Simulation summary

Within mBEEF, Ag1 Bi1 O2 [P2₁/m] is found to have a formation energy from the elements of -0.88 eV atom⁻¹.
Hf1 Mo1 Sn1 [I4/mmm] (on the lattice of HfNbSn) was studied in PBEsol, where its theoretical band-gap energy equals 0.00 eV.
Within r2SCAN, scheelite LuNbO₄ [I4₁/a] is found to have a V/N of 11.9 Å³ per atom.
CsScCdBr6 [P312] was studied in PBEsol, where its polycrystalline shear modulus in the Voigt-Reuss-Hill approximation equals 4.91 GPa, its Hill-averaged Young's modulus equals 13.15 GPa, its elastic stiffness c11 equals 25.38 GPa, its elastic stiffness c12 equals 12.46 GPa and its elastic stiffness c13 equals 10.12 GPa.
Within PET-MAD-S 1.6 (machine-learned potential), As2 B3 Sb1 [P-4m2] is found to have a formation energy from the elements of 0.07 eV atom⁻¹.
Within PBEsol, Al4 Ca1 Ir1 Si2 [P4/mmm] is found to have a bulk modulus B_0 of 100 GPa.
Cs1 K1 O1 [P4/nmm] was studied in LDA (remark: without LO-TO splitting), where its highest phonon wavenumber at q = 0 (without LO–TO splitting) equals 363 cm-1.
Mg2SiSn [I4/mmm] was studied in SCAN+rVV10, where its V/N equals 20.1 Å³ per atom.
Within r2SCAN+rVV10, ordered Ba₀.₅Sr₀.₅Zn₂ [Immm] is found to have an average DOS within approximately ±0.2 eV of the Fermi level of 0.716 states/eV per atom.
Ge1 Li2 Pb1 S3 Se1 [Cm] was studied in LAK (remark: doubtful: it includes the strain energy of another functional's geometry), where its formation energy from the elements equals -0.98 eV atom⁻¹.
ScZrN [P-6m2] (+0.75% biaxial strain in the (11-20) plane) was studied in r2SCAN (remark: without LO-TO splitting), where its highest phonon wavenumber at q = 0 (without LO–TO splitting) equals 533 cm-1.
Ga1 Ir1 O4 [Cmmm] was studied in r2SCAN, where its V/N equals 10.4 Å³ per atom.
Cd1 Cs1 Li1 S2 [I-4m2] was studied in LDA (remark: doubtful: it includes the strain energy of another functional's geometry), where its formation energy from the elements equals -1.17 eV atom⁻¹.
Within PET-OMAD-S+D3(BJ) (machine-learned potential), Cs2LiAlCl6 [Fm-3m] (+1.5% biaxial strain in the (111) plane) is found to have a lowest Γ-point phonon frequency excluding acoustic modes (imaginary reported as negative) of 60.36 cm-1.
Within HSE06, Bi1 K2 Li4 Sb1 [Pmm2] (-2.25% uniaxial strain along [001]) is found to have a unit-cell edge length a of 4.798 angstrom, a unit cell dimension b of 7.234 angstrom, a length of lattice vector c of 6.451 angstrom, a theoretical density of 3.238 g/cc, a ⟨d_NN⟩ of 2.961 angstrom and a shortest K–neighbor distance in the first coordination shell of 3.442 angstrom.
Cu2 Te4 V1 [P-42m] was studied in HSE06+D3(BJ), where its V/N equals 25.3 Å³ per atom.
Within r2SCAN, Mn1 Pt1 Ta1 Ti1 [F-43m] is found to have a V/N of 15.0 Å³ per atom.
In2 O5 Sr2 [P4/mmm] was studied in HSE06, where its theoretical band-gap energy equals 1.57 eV.
GaAlB3N5 [R3m] (+1.5% biaxial strain in the (0001) plane) was studied in r2SCAN, where its theoretical lowest direct bandgap equals 4.189 eV.
Ir1 O8 Pt2 Ru1 [Immm] was studied in LDA (remark: doubtful: it includes the strain energy of another functional's geometry), where its enthalpy of mixing ΔH_mix from the Cmmm end members RuPtO₄ and IrPtO₄ equals 1.524 meV/atom.
Within PBEsol, Cd2MgHg2ZnS6 [Cm] (-3% biaxial strain in the (001) plane) (remark: doubtful) is found to have an average ε_∞ of 6.904 and a mean long-wavelength refractive index of 2.627.
Within HSE06, MgTlInZnF6 [F-43m] is found to have a V/N of 14.1 Å³ per atom.
Al3 Hf1 Ir3 Mg3 Ti2 [Imm2] was studied in HSE06, where its theoretical band-gap energy equals 1.61 eV.
Ge1 O1 [P2₁3] was studied in HSE06, where its V/N equals 14.4 Å³ per atom.